Computed values

DFT (PBEsol) run on rhombohedral GaAl3O6 (space group R3), +1% uniaxial deformation along [0001] finished: a-axis lattice constant = 4.825 Å, c lattice constant = 13.26 Å, ρ = 4.595 g/cm^3, mean nearest-neighbour (NN) spacing = 1.877 Å, shortest Ga–neighbor distance in the first coordination shell = 1.914 Å, maximum distance from Ga to its first-shell neighbors = 2.097 Å